With PBEsol, we obtain for cadmium sulfide (CdS) (space group Cmc2₁, No. 36) a density ρ of 4.834 g/cc, a nearest-neighbor distance averaged over all atoms of 2.525 Å and an average bond length from Cd to its 4 closest atoms of 2.526 Å. As measured, CdS (hexagonal, P63mc) has a density of 4.82 g/cm³ (298 K).
Calculations on NbZr₄C₄ (001) (space group I4/m, No. 87) (7.0 Å thick film) with r²SCAN yield a work function φ of 3.61 eV.
With SG4, we obtain for MoCs₂O₂S₂ (001) (space group C2/c, No. 15) (8.7 Å thick film) a conduction band minimum below the vacuum level of 2.72 eV.
Calculations on a Cᵢ⁰ center in Ni₃PtCa₂ (space group R-3m, No. 166) (periodic cell with 24 atoms) with MS2 yield an electronic DOS in a window of about ±0.4 eV centered on the Fermi energy of 0.670 states/eV per atom.
Calculations on a Cl_F center (site 3 of 4) in VNaF₄ (space group P2₁/c, No. 14) (sublattice concentration 1/32) with HSE06 (remark: doubtful) yield a calculated largest eigenvalue gap in the neighborhood of the Fermi level of 3.153 eV.
Calculations on a neutral Pt vacancy (site 1 of 4) in Pt9Cu2Ga (space group P4/mmm) (48-atom cell, from the pure elements) with r²SCAN yield a formation energy E_f of 0.62 eV.
Calculations on the (100) surface of CaTi2Ga4 (space group I4/mmm) (3.4 Å film) with PBEsol (remark: doubtful) yield an electronic DOS in a window of about ±0.2 eV centered on the Fermi energy of 1.084 states/eV per atom.
With PET-MAD-S 1.6 (machine-learned potential), we obtain for a Cd_Mg center in Pt₂TiMgSr (space group I-4m2, No. 119) (sublattice concentration 1/5) a substitutional energy of 0.56 eV.
With r²SCAN, we obtain for a Va_In⁰ center in In₃BN₄ (space group P-43m, No. 215) (periodic cell with 64 atoms) an average outward displacement of the defect's nearest neighbors of 0.116 Å and a largest displacement of a host atom of 0.142 Å.
Calculations on alpha-PbCl2-type manganese(II) fluoride (010) (10.5 Å thick film) with LDA (remark: not the ground state) yield a conduction band minimum below the vacuum level of 4.44 eV.
Calculations on Hg₂Ba (space group Imma, No. 74) with PBEsol yield an electronic DOS in a window of about ±0.2 eV centered on the Fermi energy of 0.606 states/eV per atom.
Calculations on a Ru_Sb center in Cu₃SbSe₄ (space group I-42m, No. 121) (sublattice concentration 1/4) with HSEsol yield an electronic DOS in a window of about ±0.4 eV centered on the Fermi energy of 0.161 states/eV per atom.
With HSE06, we obtain for RhRuSrP₂ (100) (space group I-4m2, No. 119) (5.9 Å thick film) an electronic DOS in a window of about ±0.2 eV centered on the Fermi energy of 0.458 states/eV per atom.
Calculations on a neutral C vacancy (next to 4 Nb and 2 Ta) in TiNb4TaC6 (space group P1) (36-atom cell) with r²SCAN yield an average outward displacement of the defect's nearest neighbors of 0.097 Å and a largest displacement of a host atom of 0.118 Å.
With rev-vdW-DF2, we obtain for a freestanding sheet of PtSn₂Se₆ (space group R-3, No. 148) (2-layer) a conduction band minimum below the vacuum level of 4.95 eV.
With r²SCAN, we obtain for Si substituting for P in In2PSb (space group P3m1) (1 in 9) an electronic DOS in a window of about ±0.4 eV centered on the Fermi energy of 0.135 states/eV per atom.
Calculations on a Sbᵢ⁰ center in Ga₆PSb₅ (space group P3m1, No. 156) (periodic cell with 36 atoms) with HSE06 yield a calculated largest eigenvalue gap in the neighborhood of the Fermi level of 0.493 eV and a calculated HOMO-LUMO gap of 0.000 eV.
With PBEsol+DMFT, we obtain for L10 PtV a maximum dynamically screened moment of a d shell in the paramagnetic state of 0.362 μB, a maximum equal-time d-shell moment of 1.940 μB and an effective mass enhancement of 1.398.
With AM05, we obtain for ZnAgScY (110) (space group F-43m, No. 216) (4.9 Å thick film) an electronic DOS in a window of about ±0.2 eV centered on the Fermi energy of 1.062 states/eV per atom.
With HSE06, we obtain for the (110) surface of Ba4MgIn (space group P4/mmm) (6.0 Å film) (remark: doubtful) an electronic DOS in a window of about ±0.2 eV centered on the Fermi energy of 1.009 states/eV per atom.
Calculations on a Se_Cl center in a sheet of ordered In₀.₅Al₀.₅Cl₃ (sublattice concentration 1/24) with HSE06 yield a calculated largest eigenvalue gap in the neighborhood of the Fermi level of 2.332 eV, a calculated HOMO-LUMO gap of 2.332 eV, a total magnetic moment per cell of 1 μB and a largest on-site spin moment of 0.644 μB.
Calculations on a Liᵢ⁰ center in RuLiF₆ (space group P312, No. 149) (periodic cell with 24 atoms) with PBEsol yield a total magnetic moment per cell of 8 μB and a largest on-site spin moment of 1.887 μB.
Calculations on a Va_Pd⁰ center (12-fold site) in Cu₂Pd₆Ge (space group P-62m, No. 189) (periodic cell with 27 atoms) with HSE06 yield an electronic DOS in a window of about ±0.4 eV centered on the Fermi energy of 0.323 states/eV per atom.
With PBEsol, we obtain for HfAgScSe₄ (space group Imma, No. 74) an average volume per atom of 24.2 Å³/atom.
Calculations on NiCsC₂N₂Br (space group I4/mmm, No. 139) with LAK yield a largest on-site spin moment of 1.645 μB.
With r²SCAN, we obtain for N substituting for O (next to 6 Cd) in Cd4HgO5 (space group C2/m) (1 in 15) an electronic DOS in a window of about ±0.4 eV centered on the Fermi energy of 0.298 states/eV per atom.
With r²SCAN+D3(BJ)-ATM, we obtain for V₂HfP (110) (space group Cmcm, No. 63) (12.6 Å thick film) a work function φ of 3.84 eV.
With HISS, we obtain for a neutral Sr-on-Cu antisite in SrCuGe (space group P4/nmm) (24-atom cell) an electronic DOS in a window of about ±0.4 eV centered on the Fermi energy of 0.428 states/eV per atom.
Calculations on Zr3NbRu (space group R3m) with PET-OMAD-S (machine-learned potential) yield a polycrystalline shear wave velocity of 2.500 km s⁻¹ and a ΘD (elastic) of 312.7 K.
Calculations on a Ni_Pd center (site 3 of 3) in CuAu₂Pd₅ (space group Pbam, No. 55) (sublattice concentration 1/20) with PBEsol yield a substitutional energy of 0.35 eV.
Calculations on a (100)-oriented slab of In₂CuPd₈ (roughly 13 angstroms thick, using the ordered phase's crystallographic axes) with r²SCAN yield an electronic DOS in a window of about ±0.2 eV centered on the Fermi energy of 0.525 states/eV per atom.
With PBEsol, we obtain for Sn₂SiTeSe₂S (space group Cm, No. 8) a formation energy per atom of -0.33 eV atom⁻¹.